Computed values

| formula | space group | case | method | remark | result |
|---|---|---|---|---|---|
| amorphous In-Ga-Zn oxide (In:Ga:Zn = 1:1:2) | - | O atom (bonded to 2 Ga and 1 Zn; 2.63 Å from the defect) (the higher in coupling of 2 such) at an O vacancy with one H 3.7 Å away (charge -1; as H on metal; the missing O was bonded to 2 Ga and 1 Zn; the metals nearest to the vacant site are Zn at 1.4 Å, In at 1.9 Å, Zn at 2.3 Å, Ga at 3.0 Å and Zn at 3.3 Å) | HSE06 on r²SCAN geometries | such values missed their lab check; a learned potential made the glass; metals trap two of the electrons, and in HSE06 such forms are almost never as stable as charge +1 | ¹⁷O C_Q 6.33 MHz |
| the gas-phase dissociative ionization e⁻ + BCl2(hfac) → BCl2 + hfac⁺ (rearranged) + 2 e⁻ | - | hfac: hexafluoroacetylacetonato | r²SCAN-D4//ωB97X-D3(BJ) | not checked against measurements | thermodynamic threshold energy at 0 K 15.33 eV |
| zinc-blende SiGe | F-43m, #216 | Fe$_\text{Si}$ center, an ordered alloy, charge -1, spin 5/2, about Td symmetry, nucleus: Fe with 4 Ge at 2.43 Å, part of the defect and with the most spin | DD-PBE0 on HSE06 geometries | the ground state is unsure | Voronoi spin population of the atom 3.642 electrons |
| amorphous Ga-Zn oxide (Ga:Zn = 2:1) | - | Ga atom (bonded to 4 O; 3.97 Å from the defect) at an O vacancy with two H 3.4 and 5.8 Å away (charge +2; as one H on metal and a hydroxyl; the missing O was bonded to 2 Ga and 1 Zn; the metals nearest to the vacant site are Ga at 1.7 Å, Ga at 2.0 Å, Zn at 2.2 Å, Ga at 3.3 Å and Zn at 3.4 Å) | HSE06 on r²SCAN geometries | such values missed their lab check; a learned potential made the glass; includes a lasting rearrangement of the glass | ⁷¹Ga quadrupolar coupling constant C_Q 18.6 MHz |
| SiH3 adsorbed on Mo(321) precovered with 7.2 Br per nm² | - | 1.11 nm² cell | r²SCAN+rVV10//rev-vdW-DF2 | the same calculation in rev-vdW-DF2 missed its lab check on clean surfaces; an adsorbed state may be short-lived | formation energy referenced to gas-phase SiH$_4$ and H$_2$ -1.68 eV; ΔΔE_ads vs. clean surface (positive = weaker binding) 1.05 eV |
| bare Ge(100), with buckled dimers (p(2×2)) | - | reaction NH3 → NH2* + H* (dissociative adsorption), in-plane supercell area 1.28 nm² | transition-state theory on RPBE//r²SCAN+rVV10 | r2SCAN+rVV10 missed its lab check on barriers | base-10 logarithm of the rate constant (s⁻¹) at 400 °C, with the adsorbed state as the initial state 3.8 |
| α-cristobalite SiO$_2$(101) with a surface chlorine density of 4.9 nm⁻² | - | etch step (*O)3SiCl + HCl(g) + H2O(g) → (*O)2SiCl2 + *OH + H2O(g) (HCl breaking the Si-O back bond, with H2O as the proton's relay), A$_{cell}$ = 1.63 nm² | RPBE//r²SCAN+rVV10 | r2SCAN+rVV10 missed its lab check on barriers; a better way to the gas may need less | largest forward energy span between any two states of the reaction profile, including desorption 2.12 eV |
| diamond cubic Si | Fd-3m | Al on Si's site next to Al on Si's site, net spin 0 μB at charge 0 and 1 μB at charge -1 | HISS | this method missed its lab check | (0/1-) charge transition level above the VBM 0.62 eV; (0/1-) charge transition level below the CBM 0.80 eV |
| SiH4 adsorbed on Si-terminated tetragonal MoSi2(112) precovered with 3.6 (Cp) per nm² | - | slab cell with a surface area of 1.65 nm² | rev-vdW-DF2 | the search may have missed a lower arrangement of the layer | intramolecular Si–H bond length of the adsorbed species 1.49 Å |
| amorphous In-Zn-O with In:Zn = 1:2 | - | O atom (bonded to 4 Zn; 3.11 Å from the defect) at an O vacancy (charge +2; the missing O was bonded to 2 In and 2 Zn; nearest metals Zn at 1.7 Å, In at 2.2 Å, In at 2.3 Å, Zn at 2.9 Å and Zn at 3.2 Å) | r²SCAN | such values missed their lab check; a learned potential made the glass | ¹⁷O C_Q 2.27 MHz; η$_Q$ 0.29 |
| interstitial F at the coincidence interface of Al3Sc(111) with Si-terminated 3C-SiC(111) | - | most stable site, one solute atom per 1.16 nm², matched at 4:13 surface cells, rotated by 13.9°, SiC strained by 4.1% and 4.1% | r²SCAN | an idealized interface, with no sites tried inside the SiC | distance between the fluorine solute and its closest silicon neighbor 1.59 Å; distance between the fluorine solute and its closest scandium neighbor 1.92 Å; Bader charge of the fluorine solute -0.93 e; fluorine solute atomic volume from Voronoi analysis 14.5 Å^3 |
| IrAl | Pm-3m | Zn on Al's site | PBEsol on r²SCAN geometries | not checked against measurements | defect formation energy of dissolved Zn, chemical potentials fixed by bulk Zn and bulk Al 0.87 eV |
| a Ge dangling bond (backed by three Ge) near the interface of HfO2 on Ge(001) | - | 0.6 Å into the Ge from interface 1, the upper (001) face of Ge against HfO2, total charge 0, reaction: Ge-H → H in one of that atom's back bonds | r²SCAN + harmonic transition-state theory | one path at one site in one model; the bonds that change differ from those named; the reactants have a lower arrangement; only H's modes are counted; no tunnelling; not checked against measurements | KIE (k$_H$/k$_D$) of the forward reaction at 125 °C 2.4; KIE (k$_H$/k$_D$) of the forward reaction at 400 °C 1.8 |
| platinum diffusion in bulk face-centered cubic rhodium | - | - | RPBE | the same calculation in r2SCAN missed its lab check | Q (formation + migration) 3.35 eV |
| gaseous SeH(iPr) | - | name: hydrido(isopropyl)selenium | G0W0@ωB97X-D3(BJ)//ωB97X-D3(BJ) | - | electron binding energy of occupied level 1, numbered downward from the highest with degenerate levels taken together 8.7 eV; electron binding energy of occupied level 2, numbered downward from the highest with degenerate levels taken together 10.9 eV; electron binding energy of occupied level 3, numbered downward from the highest with degenerate levels taken together 12.4 eV; electron binding energy of occupied level 4, numbered downward from the highest with degenerate levels taken together 12.8 eV; electron binding energy of occupied level 5, numbered downward from the highest with degenerate levels taken together 13.0 eV; electron binding energy of occupied level 6, numbered downward from the highest with degenerate levels taken together 14.1 eV |
| C dangling bond with three Si back bonds near the interface of SiO$_2$ on 4H-SiC{0001} polar faces | - | 0.8 Å into the 4H-SiC from interface 2, the C face, (000-1), of 4H-SiC against SiO2, total charge -1, reaction: C-H → bare C + H in a nearby bond | HSE | one path at one site in one model; the bonds that change differ from those named; the products have a lower arrangement; this method missed its lab check | energy of the final state relative to the neutral passivated site alone and an electron at the conduction edge of 4H-SiC 3.76 eV |
| H interstitial near the amorphous Y$_2$O$_3$/amorphous SiO$_2$ interface | - | 1.3 Å from interface 1 in a-SiO$_2$, bonded to 1 O for q = +1 and to 1 Si for q = -1 | HSE | one site in one model; includes a wider rearrangement of the stack; not converged with the cell's size; this method missed its lab check; includes rebonding | mass-weighted atomic displacement on charge capture or emission, ΔQ (+1/-1) 18.6 amu^½ Å |
| amorphous indium gallium zinc oxide with an atomic ratio of In:Ga:Zn = 3:1:1 | - | O atom (bonded to 2 In and 1 Ga; 3.30 Å from the defect) at an O vacancy (charge +2; the missing O was bonded to 3 In and 1 Zn; nearest metals In at 2.2 Å, In at 2.4 Å, Zn at 2.7 Å, In at 2.7 Å and Zn at 2.9 Å) | r²SCAN | such values missed their lab check; a learned potential made the glass | ¹⁷O C_Q 5.47 MHz; η$_Q$ 0.32 |
| Ti$_3$AlC(001)/a-HfO$_2$/Ti$_3$AlC(001) stack | - | Al atom (bonded to 1 H at 1.78 Å, 1 O at 1.97 Å and 4 Ti at 2.74 to 2.88 Å; bonded to the added H; in the electrode's outer plane) at interstitial H (0.9 Å outside the electrode's outer plane) in a stack | r²SCAN | one small model of the interface; the stack's own moments are left out | Al Bader charge (ground state) 0.10 e |
| unsupported (100) nanosheet comprising 6 cationic layers of orthorhombic Pca21-HfO$_2$ | - | c-polar, 1×2 surface cell (51 Å²), clean faces, 1 Al_Hf + 1 H_i, both at the outermost cation layer | r²SCAN+rVV10 | not checked against measurements; the doped film is only metastable | average change in bond vectors upon doping, cation layer 1 counted from the surface near the dopants 0.36 Å; average change in bond vectors upon doping, cation layer 2 counted from the surface near the dopants 0.18 Å; average change in bond vectors upon doping, cation layer 3 counted from the surface near the dopants 0.06 Å; average change in bond vectors upon doping, cation layer 4 counted from the surface near the dopants 0.03 Å; average change in bond vectors upon doping, cation layer 5 counted from the surface near the dopants 0.02 Å; average change in bond vectors upon doping, cation layer 6 counted from the surface near the dopants 0.01 Å |
| amorphous In-Ga-O with In:Ga = 2:1 | - | O atom (neighbours Ga at 1.86 Å (which has 4 O), In at 2.10 Å (5 O), In at 2.14 Å (6 O)), undefected host, quenched structure no. 8 | r²SCAN ΔSCF | not checked against measurements; a learned potential made the glass | E$_B$(O 1s) − ⟨E$_B$(O 1s, defect-free film)⟩ -0.12 eV |
| ZrC | Fm-3m | Ta migration by the vacancy mechanism, on Zr's site, paired with a vacancy of Zr | RPBE on r²SCAN geometries | not checked against measurements | impurity–vacancy binding energy (positive if attractive) 0.19 eV |
| amorphous In-Ga-Zn oxide (In:Ga:Zn = 2:1:3) | - | Zn atom (bonded to 4 O; 3.82 Å from the defect) (the lower in coupling of 2 such) at interstitial H (charge +1; as a hydroxyl; nearest metals Ga at 2.4 Å, In at 2.5 Å, Zn at 2.6 Å, Zn at 2.7 Å and In at 3.2 Å) | r²SCAN | such values missed their lab check; a learned potential made the glass; includes a lasting rearrangement of the glass | ⁶⁷Zn quadrupolar coupling constant C_Q -19.7 MHz; η$_Q$ 0.53 |
| the reaction NH3* → NH2* + H* on Si/Ti-terminated Ti5Si3(0001) | - | - | RPBE//rev-vdW-DF2 | not checked against measurements; the program warned about an electronic state | Δ$_r$E for separately adsorbed species -1.30 eV |
| wurtzite GaN with Sr on 25% of the cation sites and Ti on 25% of the cation sites | - | stress-free, one quasi-random Ga24Sr12Ti12N48 cell | r²SCAN+rVV10 | - | average QTAIM atomic charge of Ga 1.61 e; average QTAIM atomic charge of Sr 1.45 e; average QTAIM atomic charge of Ti 1.98 e; average QTAIM atomic charge of N -1.67 e |
| amorphous In-Zn-O with In:Zn = 2:1 | - | In atom (bonded to 6 O; to 5 O without the defect; 3.44 Å from the defect) at an O vacancy holding two H (charge 0; as two H on metals; the missing O was bonded to 1 In and 2 Zn; nearest metals Zn at 2.0 Å, In at 2.1 Å, Zn at 2.3 Å, In at 3.4 Å and In at 3.4 Å) | HSE06 on r²SCAN geometries | such values missed their lab check, which had only other elements; a learned potential made the glass | C_Q(¹¹⁵In) -274 MHz |
| amorphous Ga-Zn-O with Ga:Zn = 1:2 | - | Zn atom (bonded to 3 O and 1 H; to 4 O without the defect; 2.12 Å from the defect) at an O vacancy holding one H (charge +1; as H on metal; the missing O was bonded to 1 Ga and 3 Zn; nearest metals Ga at 1.7 Å, Zn at 2.2 Å, Zn at 2.3 Å, Zn at 2.6 Å and Zn at 3.4 Å) | HSE06 on r²SCAN geometries | such values missed their lab check; a learned potential made the glass | ⁶⁷Zn quadrupolar coupling constant C_Q 43.1 MHz |
| As migration along the fcc Ir Σ11 (113)[1-10] symmetric tilt GB | - | - | RPBE | the same calculation in r2SCAN missed its lab check | ΔE$_{seg}$ (reference: most stable solute site in bulk Ir, negative = segregation favored) -0.76 eV |
| the gas-phase protolysis Mo(NH2)Cl4 + NH3 → Mo(NH2)2Cl3 + HCl | - | - | transition-state theory with Eckart tunneling on PW6B95-D3(BJ)//ωB97X-D3(BJ) | the same calculation in ωB97M-V missed its lab check on rates | log10 of the high-pressure-limit rate constant (cm³ molecule⁻¹ s⁻¹) at 100 °C -18.8; log10 of the high-pressure-limit rate constant (cm³ molecule⁻¹ s⁻¹) at 200 °C -17.7; log10 of the high-pressure-limit rate constant (cm³ molecule⁻¹ s⁻¹) at 300 °C -17.0; log10 of the high-pressure-limit rate constant (cm³ molecule⁻¹ s⁻¹) at 400 °C -16.4 |
| InSb (F-43m) with Ge on 3.12% of the Sb sites (4.5×10²⁰ cm⁻³) | - | periodic array of neutral dopants, at the undoped r2SCAN+rVV10 lattice, no spin-orbit coupling | r²SCAN | not checked against measurements | M$_{rms}$·V$_{cell}$ for dopant scattering of holes (q = 0.48 Å⁻¹, states 0.25 eV from E$_v$) 39 eV Å³ |
| a-InGaZnO$_4$ surface at a coverage of 6.9 OH/nm² | - | band of the O-H stretch of OH bonded to two Zn (one mode per cell) at the reacting site after the step O-H* + O-SiH2(NHtBu)* → (O)2SiH2* + tBuNH2 (earlier: SiH2(NHtBu)2 binds at O-H and loses NHtBu as tBuNH2), 1.2 nm² per periodic cell | r²SCAN+rVV10 | one small patch, and a learned potential made the glass; the product may have lower forms | average length of the bonds undergoing the stretching vibration 0.964 Å; longitudinal Cartesian force constant between the bonded atoms 49.0 eV/Å² |
| alpha-Al$_2$O$_3$ | - | Nb$_\text{Al}$ center, charge +1, spin 1/2, about C1 symmetry, nucleus: Al with 6 O at 1.84 to 1.98 Å, 3.29 Å from the atom with the most spin | HSE | the isotropic part lacks core polarization | ²⁷Al principal hyperfine constant A$_{ii}$ (smallest in magnitude) 18.6 MHz; principal ²⁷Al hyperfine coupling of second-largest magnitude 19.0 MHz; principal ²⁷Al hyperfine coupling of largest magnitude 22.9 MHz |